First-principles data

[PET-OMat-S (machine-learned potential)] ordered Ta0.5Nb0.5Ru3 in P4/mmm, #123, biaxially strained by +0.75% in the (100) plane: strain energy per atom = 1.562 meV per atom, average of the two in-plane principal stresses (tension taken as positive) = 2.227 GPa
[PBE] ruthenium cobalt nickel silicide RuCoNiSi6 in Imm2, #44: volume = 13.7 Å³/atom
[PBEsol] ordered Ge0.5Si0.5O2 in Cmmm, #65, biaxially strained by +2% in the (001) plane: lattice constant a = 6.206 Å, unit-cell parameter b = 6.263 Å, c-axis lattice parameter = 2.764 Å, mass density = 5.091 g/cm^3, average nearest-neighbor distance = 1.828 Å, shortest bond length from O to its first coordination sphere = 1.800 Å
[PBE] ordered Hf0.5Zr0.5GeO4 in I-4, #82: volume = 10.7 Å³/atom
[PBE+D3] ordered In0.5Al0.5N in Cm, #8, uniaxial strain ∥ [010]: +3.6%, transverse dimensions constant: calculated bandgap = 1.13 eV; vs measured: In0.5Al0.5N (alloy, wurtzite, P63mc): optical gap = 2.56 eV (film, sputtered on sapphire, degenerate n-type 10^20-10^21 cm-3, Burstein-Moss shifted)
[PBE] Ti3SiO4 in Imm2: volume = 10.7 Å³/atom
[PBE+D3] cinnabar HgTe, biaxially strained by +2.25% in the (0001) plane: lowest q = 0 optical phonon frequency ν_opt (minus sign if imaginary) = 25.20 cm⁻¹
[LDA] Cd2ZnS2Se in I-4m2, #119: volume = 22.9 Å³/atom
[PBE] VSeTe in R3m, #160 (remark: doubtful: it includes the strain energy of another functional's geometry): heat of formation = -0.47 eV/atom
[PBEsol] LaTeCl in P4/nmm, #129, -1.2% [110] uniaxial strain: mh* (harmonic average over directions) = 0.470 m0, strain energy per atom = 1.358 meV per atom, uniaxial normal stress (compression negative) = -1.291 GPa
[HSE06@PBE] ZrTe2I2, isolated sheet: calculated bandgap = 1.85 eV
[PBE+D3(BJ)] Li3Au in Fm-3m (remark: without LO-TO splitting): highest optical phonon frequency at Γ = 402 cm⁻¹